Computed values

hexagonal Hf4ZnGaN2 (P-6m2), +1% strain applied along the [11-20] axis by PET-OMAD-S (machine-learned potential) => energy difference ΔE with respect to the unstrained lattice 0.955 meV per atom, axial stress under uniaxial loading (tensile positive) 1.960 GPa